Simulation summary

Ni4Mo4O17(O2) in P1
functional: r2SCAN+U
C45: 1.7 GPa
C46: 3.4 GPa
C56: 3.1 GPa

Fe4S5 in P4/n
functional: r2SCAN+rVV10
C11: 66.3 GPa
C12: 21.6 GPa
C13: 12.8 GPa
C33: 26.9 GPa
C44: 11.0 GPa
C66: 28.3 GPa

Y2CoGe2 in C2/m
functional: r2SCAN meta-GGA
C46: 3.1 GPa

BaSrCrO4 in P21/m
functional: r2SCAN+U
C44: 18.2 GPa
C55: 36.4 GPa
C66: 5.9 GPa
C15: -25.1 GPa
C25: -1.7 GPa
C35: -5.1 GPa

AgMn4Se8 in F-43m
functional: r2SCAN meta-GGA
C11: 63.6 GPa
C12: 41.2 GPa
C44: 20.0 GPa

La2CuZn2 in C2/m
functional: r2SCAN meta-GGA
C46: 2.7 GPa

FeIr2Al3 in P4/mmm
functional: r2SCAN meta-GGA
C11: 427 GPa
C12: 135 GPa
C13: 142 GPa
C33: 415 GPa
C44: 148 GPa
C66: 150 GPa

Rh2Pt2Cu in C2/m
functional: r2SCAN meta-GGA
C44: 132 GPa
C55: 82.6 GPa
C66: 115 GPa
C15: 20.2 GPa
C25: 3.3 GPa
C35: -14.8 GPa